Computed values

## ZnSe, hydrogen–indium defect pair (Hᵢ–In_Zn), charge 0, C3v symmetry, local vibrational mode: the highest of 2, mainly a stretch of In-H
PBEsol at r²SCAN's lattice results
ω_harm (64-site cell, 1 k-point): 1427 cm^-1

## near-interface Si dangling-bond defect backed by one Si and two O in SiO₂ on Si(111), 1.4 Å into the amorphous SiO2 from interface 1, total charge 0, reaction: Si-H + HF → Si-F + H2
r²SCAN results
remark: one path at one site in one model; the products have a lower arrangement; only H's modes are counted; not checked against measurements
zero-point energy contribution to the forward reaction barrier for hydrogen (¹H): -0.125 eV
ZPE correction to Ea,fwd with D in place of H: -0.088 eV
ZPE(transition state) − ZPE(final state) for hydrogen: 0.003 eV
change in reverse barrier height due to zero-point energy, D case: 0.002 eV
ΔE_ZPE (reaction, H): -0.128 eV
ZPE(final state) − ZPE(initial state), D isotope: -0.090 eV

## cubic ZrN, zinc incorporated on the zirconium sublattice
PBEsol results
remark: not checked against measurements
relaxation volume: -2.3 Å3
slope of the defect formation energy versus biaxial strain in the (001) plane (tensile positive): 63 meV/%
slope of defect formation energy vs. axial tensile strain, uniaxial stress in the [100] direction: 26 meV/%

## pristine Al(111) surface, reaction N2H4 → NH2* + NH2* (dissociative adsorption), 1.10 nm² cell
r²SCAN+rVV10 results
remark: a structure isn't fully relaxed
zero-point correction to Ea from the adsorbed state: -0.11 eV
ZPE correction to the transition state energy, referenced to the separated reactants: -0.04 eV

## the reaction SiCl4* → SiCl3* + Cl* on Si-terminated CoSi2(111) precovered with 5.4 Co per nm², 1.12 nm² cell
rev-vdW-DF2 results
remark: this method missed its lab check on clean surfaces' barriers; the program warned about an electronic state; the saddle is mainly another motion than the bond's breaking
activation barrier relative to the adsorbed reactant: 0.25 eV
apparent activation barrier, referenced to the gas-phase reactant: -0.78 eV

## bare anatase TiO2(001), etch step CH3Cl(g) → CH3 (on 1 O) + Cl (on 1 Ti), with the surface's Ti-O parted (CH3Cl breaking its C-Cl bond), 1.28 nm² cell
r²SCAN+rVV10 results
remark: not checked against measurements; the surface is metastable, as it has a lower form
activation energy from the adsorbed state: 0.84 eV
TS energy relative to separated reactants: 0.21 eV
reverse activation barrier, Ea,rev: 1.70 eV

## α-cristobalite SiO2(101) with 4.9 NH2 per nm², etch step (*O)3Si(NH2) + HF(g) + HF(g) → (*O)3SiF + HF(g) + NH3(g) (HF replacing NH2, with a second HF as the proton's relay), 1.63 nm² cell
transition-state theory on HSE06-D3(BJ)//r²SCAN+rVV10 with a ωB97M-V cluster correction results
remark: r2SCAN+rVV10 missed its lab check on barriers; the products lie above the transition state; the surface is metastable, as it has a lower form
base-10 logarithm of the first-order rate constant in s⁻¹ for reaction of the adsorbed reactant at 25 °C: 2.0
base-10 logarithm of the first-order rate constant in s⁻¹ for reaction of the adsorbed reactant at 250 °C: 6.8
base-10 logarithm of the first-order rate constant in s⁻¹ for reaction of the adsorbed reactant at 600 °C: 9.5

## glassy Ga₂O₃, defect-free, quenched sample 6
LAK ΔSCF on r²SCAN geometries results
remark: such values missed their lab check; a learned potential made the glass
offset of the mean oxygen 1s minus gallium 2p binding-energy difference from the crystalline beta-Ga₂O₃ value: -0.04 eV